Calculated properties

When the (100) surface plane of MnP-type nickel monogermanide (10.8 Å film) is calculated with DFT-LDA, the work function is 4.90 eV.
When the (010) surface of HfPtSi (Pnma) (7.7 Å film) is calculated with GGA-PBE, the work function is 4.63 eV.
We ran GGA-PBEsol on the (100) surface plane of VTiSi₂ (Immm) (6.8 Å film) and found that its work function is 4.07 eV.
We ran revPBE on the (001) surface plane of FeB-type hafnium monosilicide (5.2 Å film) and found that its work function is 4.05 eV.
We ran GGA-PBE on a N substitutional on C in a sheet of YCBr (25% N) (remark: doubtful) and found that its work function is 4.38 eV.
We ran rev-vdW-DF2 on the (010) surface of ZrTiNbN3 (Imm2) (8.8 Å film) and found that its work function is 2.88 eV.
We ran GGA-PBE on the (001) surface plane of rock salt europous oxide (5.1 Å film) and found that its work function is 2.49 eV. Experimentally, EuO (Fm-3m) has a work function of 1.8 eV.
We ran PBEsol+D3 on a sheet of SnHgSeTe (R3m) (4 layers) (remark: doubtful) and found that its work function is 4.64 eV.
When a (100)-cut slab of Al₄Ti (about 11 Å thick ({210} on the underlying cubic axes)) is calculated with GGA-PBE, the work function is 4.43 eV.
We ran GGA-PBEsol on the (100) surface plane of Sn₄CuAu₃ (C2/m) (5.4 Å film) and found that its work function is 4.57 eV.
We ran revPBE on the (001) surface plane of diiron arsenide (P4/nmm) (17.3 Å film) and found that its work function is 3.70 eV.
We ran r²SCAN on the (110) surface of TaTe4 (P4/mcc) (13.8 Å film) and found that its work function is 3.97 eV.
When the (10-10) surface plane of hafnium(III) nitride (P6₃/mmc) (10.8 Å film) is calculated with GGA-PBEsol, the work function is 3.87 eV. In experiments on HfN (Fm-3m), the work function is 3.7 eV.
We ran GGA-PBEsol on the (0001) surface plane of HfCu₂P₂ (P-3m1) (18.3 Å film) and found that its work function is 4.55 eV.
We ran GGA-PBEsol on the (001) surface plane of rock salt titanium(III) nitride (Fm-3m) (10.5 Å film) and found that its work function is 2.96 eV. As measured, TiN (Fm-3m) has a work function of 4.7 eV.
When the (110) surface plane of strontium boride (Pm-3m) (8.9 Å film) is calculated with SCAN, the work function is 4.95 eV. In the lab, SrB6 (Pm-3m) shows a work function of 2.67 eV (thermionic emission).
When the (110) surface of β-SrSi2 (I41/amd) (14.0 Å film) is calculated with GGA-PBEsol, the work function is 3.39 eV.
We ran GGA-PBE on the (100) surface plane of D023 zirconium trialuminide (I4/mmm) (6.0 Å film) and found that its work function is 4.27 eV. In experiments on ZrAl3 (phase not stated), the work function is 3.31 eV (1400 K, approximate).
We ran GGA-PBEsol on the (001) surface plane of FeAgAs (P4/nmm) (18.3 Å film) (remark: doubtful) and found that its work function is 3.63 eV.
We ran r²SCAN on the (10-11) surface of Mn4Cu (R-3m) (8.5 Å film) (remark: doubtful) and found that its work function is 4.45 eV.
We ran GGA-PBEsol on the (010) surface plane of Pt₂GeSi (P2₁/m) (3.6 Å film) and found that its work function is 4.86 eV.
When the (11-20) surface of AgRu (P-6m2) (4.0 Å film) is calculated with GGA-PBE, the work function is 4.38 eV.
When the (10-10) surface plane of δ′-niobium(III) nitride (P6₃/mmc) (7.7 Å film) is calculated with r²SCAN, the work function is 3.64 eV. Experiment gives NbN (phase not stated) a work function of 3.92 eV.
We ran PW91 on the (001) surface plane of PtZrSi (Pnma) (3.8 Å film) and found that its work function is 3.33 eV.
We ran DFT-LDA on the (11-20) surface plane of elemental bismuth-I (4.6 Å film) and found that its work function is 4.32 eV. Experiment gives Bi (R-3m) a work function of 4.4 eV (average over several experimental determinations).
When the (001) surface of FeB-type LaSi (Pnma) (5.9 Å film) is calculated with PBE+D3(BJ), the work function is 2.91 eV.
We ran r²SCAN on the (001) surface plane of CuAl (Pmmn) (20.7 Å film) and found that its work function is 4.19 eV.
We ran GGA-PBE on the (11-20) surface plane of CoPdOSe (R3m) (4.8 Å film) and found that its work function is 5.02 eV.
We ran DFT-LDA on the (100) surface plane of NbTaN (P4/nmm) (6.2 Å film) and found that its work function is 3.41 eV.
When the (100) surface plane of NbSiAs (P4/nmm) (8.7 Å film) is calculated with GGA-PBE, the work function is 4.52 eV.
We ran PBE+D3(BJ) on a free-standing 2D crystal of WNbS₂Se₂ (Cm) (1 layer) (remark: doubtful) and found that its work function is 5.35 eV.
When the (10-10) surface of ZrTi (P-3m1) (10.5 Å film) is calculated with GGA-PBEsol, the work function is 3.92 eV.